Within hybrid DFT (HSE06), YHf₂N₃ (space group P3̄m1) is found to have a K0 of 244 GPa.
LiYTe2 (space group R-3m) was studied in PET-OMAD-S (machine-learned potential), where its K0 equals 30 GPa.